Calculated properties

Calculations on In2HgTe4 [P-42c, #112] (temperature: 300) with r²SCAN+rVV10 yield a κL along the highest-κ direction at 300 K (r2SCAN, BTE) of 1.41 W/(m·K), an average LTC at 300 K excluding isotope scattering, from r2SCAN Boltzmann transport calculations of 1.39 W/(m·K), a four-phonon scattering fraction for heat-carrying modes at 300 K from the Boltzmann transport equation with r2SCAN of 18.9 %, a phonon mean free path at 50% cumulative lattice thermal conductivity at 300 K (BTE, r2SCAN) of 42.8 nm, a κL along a at 300 K (BTE, r2SCAN) of 1.41 W/(m·K) and a BTE-calculated b-direction phonon thermal conductivity κph at 300 K in r2SCAN of 1.41 W/(m·K).